First-principles data

According to HSE06, an In vacancy near the Al2O3/As-terminated In0.5Ga0.5As(001) interface (8.4 Å into In0.5Ga0.5As from interface 2, lower As-terminated (001) In0.5Ga0.5As against Al2O3, site bonded to 4 As) (remark: one site in one model; shallow levels aren't counted; the defect moves or rebonds away from this site) has a stable charge state at the VBM of In0.5Ga0.5As of 3 e and a q(E_F = E_CBM), In0.5Ga0.5As of -2 e.